We ran r²SCAN on VW₃ [Fm-3m, cubic] and found that its ΔE_f is -0.1 eV atom⁻¹.
When Cs₃Ag₂Cl₃I₂ [I4/mmm, tetragonal] is calculated with r²SCAN, the ΔE_f is -1.4 eV atom⁻¹.
When CsKNiCl₅ [Imm2, orthorhombic] is calculated with GGA-PBEsol, the ΔE_f is -1.3 eV atom⁻¹.
When LuInO₃ [Pnma, orthorhombic] is calculated with vdW-DF2 (remark: doubtful: it includes the strain energy of another functional's geometry), the ΔE_f is -2.7 eV atom⁻¹.
When Sc3Ir2Ni [P4/mmm] is calculated with PET-OMat-S (machine-learned potential), the ΔE_f is -0.9 eV atom⁻¹.
We ran r²SCAN on Hf₂TaC₂N [P3m1, trigonal] and found that its ΔE_f is -1.2 eV atom⁻¹.
We ran OFR2 on Ta₂CoRu₃ [R-3m, rhombohedral] (remark: doubtful: it includes the strain energy of another functional's geometry) and found that its ΔE_f is -0.1 eV atom⁻¹.
When Hf₂IrPd [Cmcm, orthorhombic] is calculated with N12 (remark: doubtful: it includes the strain energy of another functional's geometry), the ΔE_f is -0.8 eV atom⁻¹.
When Ca₂Ag [I4/mmm, tetragonal] is calculated with GGA-PBEsol, the ΔE_f is -0.2 eV atom⁻¹.
We ran r²SCAN on Sr4Zn [I4/m] and found that its ΔE_f is -0.1 eV atom⁻¹.
When Cd₃PbS₄ [Pm-3m, cubic] is calculated with r2SCAN+rVV10, the ΔE_f is -0.7 eV atom⁻¹.
When a 2D sheet of ScSiTe₃ [P-31m, trigonal] (1 layer) is calculated with LDA (remark: doubtful: it includes the strain energy of another functional's geometry), the ΔE_f is -0.6 eV atom⁻¹.